Formula & Symmetry & Functional & Result \\
\hline
Zr4RuAlC2 (zirconium ruthenium aluminum carbide) & P-6m2, #187 & PBEsol & c33 261.0 GPa; c44 77.52 GPa; Poisson's ratio (Hill) 0.265; speed of sound (longitudinal, polycrystalline) 6.327 km s⁻¹; polycrystalline shear wave velocity 3.576 km s⁻¹; elastic Debye temperature θD 469.4 K \\
PdIn3Zn4 & P4/mmm & r2SCAN & ρ_calc 7.976 g/cm³; average nearest-neighbor distance 2.857 angstrom; unit-cell edge length a 3.179 angstrom; lattice parameter c 14.68 angstrom; first-shell ⟨d⟩ at the In site 3.119 angstrom \\
BaSrTe2 (barium strontium telluride) & R3m, #160 & PET-MAD-S 1.6 (machine-learned potential) & G_VRH 17.39 GPa; E_Hill 44.27 GPa; energy relative to the P4/mmm phase 42.40 meV/atom; Poisson's ratio (Hill) 0.272; speed of sound (longitudinal, polycrystalline) 3.367 km s⁻¹; polycrystalline shear wave velocity 1.883 km s⁻¹ \\
Zn4SSe2Te & R3m, #160 & HSE06 & density of states within about 0.2 eV of the Fermi energy 0.127 states/eV per atom \\